Computed values

Q: What does GGA-PBE give for ordered AlP0.5As0.25Sb0.25 (No. 111) (-1.2% axial strain in the [110] direction)?
A: The lattice constant a is 5.705 Å, the lattice constant c is 5.779 Å, the density is 3.237 g/cm³, the mean distance to the nearest neighbour is 2.450 Å, the shortest distance from Al to its first shell of neighbours is 2.417 Å and the longest distance from Al to its first shell of neighbours is 2.605 Å.

Q: What does rev-vdW-DF2 give for BePb4SSe4 (No. 107) (under 4.5 GPa pressure)?
A: The lattice constant a is 4.142 Å, the lattice constant c is 28.50 Å, the density is 8.053 g/cm³, the mean distance to the nearest neighbour is 2.619 Å, the shortest distance from Se to its first shell of neighbours is 2.222 Å and the longest distance from Se to its first shell of neighbours is 2.942 Å.